Calculated properties

Task: estimate the PET-OMat-S (machine-learned potential) result for trigonal ordered In₁.₇₅Al₀.₂₅NP (P3m1).
Answer: arithmetic mean of the Voigt and Reuss shear moduli 34.16 GPa, Hill-averaged Young's modulus 89.75 GPa, C11 126.8 GPa, C12 53.33 GPa, C13 53.23 GPa and C33 151.2 GPa

Q: What does DFT-PBEsol give for monoclinic ordered Ge₀.₃₇₅Sn₀.₃₇₅Si₀.₂₅ (Cm) (+1% biaxial strain in the (001) plane)?
A: The strain energy is 1.510 meV/atom and the direction-averaged in-plane stress σ_ip (positive for tension) is 0.986 GPa.

Q: What does hybrid DFT (HSE06) give for trigonal CuIn₂Ni₂ (P3m1)?
A: The lowest optical-branch frequency at the BZ center (negative for an imaginary mode) is 86.07 1/cm.

Task: estimate the EV93 result for Pt2Al3 (P-3m1) (-1% uniaxial strain along [11-20]).
Answer: average DOS within approximately ±0.2 eV of the Fermi level 0.173 states/eV per atom

Task: estimate the rev-vdW-DF2 result for monoclinic ordered Ac₂Si₀.₅Ge₀.₅I₂ (P2/m) (+2.4% biaxial strain in the (001) plane).
Answer: cell volume per atom 41.8 Å³/atom

Task: estimate the WC result for cubic Ir₇Zr (Fm3̄m).
Answer: average DOS within approximately ±0.2 eV of the Fermi level 0.747 states/eV per atom

Task: estimate the HSE12 result for kesterite Cu₂GeTe₄Zn (+0.5% uniaxial strain along [001]).
Answer: calculated E_g (direct) 1.004 eV

Task: estimate the AM05 result for trigonal CdCl₆CsGa (P312) (remark: doubtful: it includes the strain energy of another functional's geometry).
Answer: formation energy from the elements -1.37 eV/atom